{"formula": "EuNi3Cu2", "sg": "P6/mmm, hexagonal", "xc": "r2SCAN meta-GGA", "heat of formation [eV/atom]": -0.11}
{"formula": "RbTlS", "sg": "I-4m2, tetragonal", "xc": "DFT (PBE)", "volume [Å³/atom]": 42.5}
{"formula": "CoPt2", "sg": "I4/mcm, tetragonal", "xc": "DFT (PBE)", "maximum atomic magnetic moment μ_max [Bohr magnetons]": 2.01, "magnetic polarization J [T]": 0.74, "absolute spin polarisation at the Fermi level [%]": 68, "E(lowest non-FM order) − E(FM) [meV per magnetic atom]": 37}
{"formula": "Li3Ba2TaN4", "sg": "C2/c, monoclinic", "xc": "HSE06 hybrid DFT", "calculated bandgap energy [eV]": 3.41}
{"formula": "HfTi2O6", "sg": "C2/m", "xc": "r²SCANh", "calculated smallest direct gap [eV]": 3.99, "calculated density [g/cm³]": 5.80, "energy relative to competing phases [meV per atom]": 84}
{"formula": "KLi4Br5", "sg": "P21, monoclinic", "xc": "r²SCAN+rVV10", "heat of formation [eV/atom]": -1.75}
{"formula": "NaMgP", "sg": "Pnma, orthorhombic", "xc": "HSE06 hybrid DFT", "calculated smallest direct gap [eV]": 2.54}
{"formula": "PdSeS", "sg": "Pca21, orthorhombic", "xc": "HSE06 hybrid DFT", "calculated bandgap energy [eV]": 0.77, "expt.": "PdSeS (PdS2 type): band gap 0.65 eV"}
{"formula": "PbFCl-type SrIF", "xc": "r²SCAN+rVV10", "calculated density [g/cm³]": 4.90, "energy relative to competing phases [meV per atom]": -61, "cohesive energy [eV/atom]": 4.60}
{"formula": "UCoNi", "sg": "Imma, orthorhombic", "xc": "r2SCAN meta-GGA", "K0 [GPa]": 170}
{"formula": "PtPoO4", "sg": "Pnna, orthorhombic", "xc": "r²SCAN+rVV10", "magnetic moment per atom [Bohr magnetons per atom]": 0.00}
{"formula": "BaNi4S4", "sg": "Cmmm", "xc": "r2SCAN meta-GGA", "remark": "the magnetic order is undecided", "magnetic moment per atom [Bohr magnetons per atom]": 0.59}